Simulation summary

phenakite-type FLiBe / DD-r2SCANH / theoretical bandgap energy 14.66 eV
Re5 Si3 (space group I4/mcm, tetragonal) / DFT-r2SCAN / theoretical bandgap energy 0.00 eV